BeZnTeS (No. 6)
functional: DFT-LDA
remark: doubtful: it includes the strain energy of another functional's geometry
ΔE_mix vs. Pmn21 BeZnTe2 and Pmn21 BeZnS2: 81.65 meV/atom